DFT results

At the r2SCANh level, the neutral point defect Se(i) in Bi3Sb3Se2Te7 [P1, triclinic] (30-atom supercell) shows a calculated maximum bandgap in the neighbourhood of the Fermi energy of 0.949 eV and a calculated HOMO-LUMO gap of 0.949 eV. According to PBEsol, Al3AgFe2 [P4/mmm, tetragonal] (remark: without LO-TO splitting) has a highest phonon wavenumber at q = 0 (without LO–TO splitting) of 345 cm-1. At the BEEF-vdW level, Al substituting for Si in LaIrSiN [P4/nmm] (1 in 8) shows an electronic density of states near the Fermi level (within about 0.4 eV) of 0.353 states/eV per atom. At the WC level, the point defect Pt(Au) (14-fold site) in CuAu3Mg4 [R-3m, rhombohedral] (site fraction 1/12) (remark: doubtful: it includes the strain energy of another functional's geometry) shows a ΔE_sub of -0.52 eV.